Computed values

Task: estimate the hybrid DFT (HSE06) result for the (110) face of Ta4MoCr (P4/mmm, no. 123) (11.2 Å thin film).
Answer: computed band gap 0.00 eV

Task: estimate the hybrid DFT (HSE06) result for AgTaSeS2 (Cmcm, no. 63).
Answer: computed band gap 0.66 eV

Q: What does DFT (r2SCAN) give for MnAu6CdAg (Cm)?
A: The computed band gap is 0.00 eV.

Q: What does hybrid DFT (HSE06) give for AgAlO2 (P63/mmc)?
A: The computed band gap is 2.87 eV.
Experiment gives AgAlO2 (orthorhombic β, Pna21) a band gap of 2.95 eV.

Task: estimate the HSE06+D3(BJ) result for an atomically thin sheet of WMo2ReSe8 (Pm, no. 6) (1L nanosheet).
Answer: computed band gap 0.00 eV

Task: estimate the HISS result for the (11-20) face of Hg3ZnSe2Te2 (R3m, no. 160) (4.4 Å thin film).
Answer: computed band gap 2.44 eV

Task: estimate the hybrid DFT (HSE06) result for the (100) face of NbSi2C3 (Imm2, no. 44) (9.4 Å thin film).
Answer: computed band gap 0.00 eV

Q: What does DFT-LDA give for the (110) face of SnPo (F-43m, no. 216) (5.1 Å thin film)?
A: The computed band gap is 0.94 eV.

Q: What does HISS give for the (001) face of Ti3Zn2N (P4132, no. 213) (10.1 Å thin film)?
A: The computed band gap is 0.00 eV.

Q: What does optB88-vdW give for VS2H (R3m, no. 160)?
A: The computed band gap is 0.88 eV.

Q: What does PBEsol+D3(BJ) give for Al5P3As2 (Cm, no. 8)?
A: The computed band gap is 1.33 eV.

Q: What does TM give for the (11-20) face of BaCuSi (P-6m2, no. 187) (8.2 Å thin film)?
A: The computed band gap is 0.00 eV.